DFT results

We ran PBEsol+SOC on PtNi3 (11-20) [R-3m, rhombohedral] (film thickness 3.9 Å) and found that its average DOS within approximately ±0.2 eV of the Fermi level is 1.764 states/eV per atom, its highest spin moment of any atom is 0.819 μ_B and its magnitude of the largest atomic orbital magnetic moment is 0.094 μ_B.

We ran HSE06 on AgHg2GaSe2S2 [Fmm2, orthorhombic] and found that its calculated VBM–CBM gap is 0.91 eV.